First-principles data

Crystal	Symmetry	Case	Theory	Formation energy [eV]
Ir3Ni	P4/mmm	neutral Ni-on-Ir antisite (next to 12 Ir), 32-atom cell, Ir-rich	PET-OMat-S (machine-learned potential)	0.05
ScHfCu	I4mm	neutral Cu vacancy, 27-atom cell, from the pure elements	r²SCAN+D3(BJ)	1.08
triclinic ordered Cd0.5Zn0.5Se0.5Te0.5	P1	neutral missing zinc atom (site 2 of 4), 32-atom simulation cell, with respect to the elemental phases	DFT-PBEsol	2.61
tetragonal CsLiMgS2	I-4m2	neutral missing lithium atom, 25-atom simulation cell, with respect to the elemental phases	DFT-PBEsol	3.54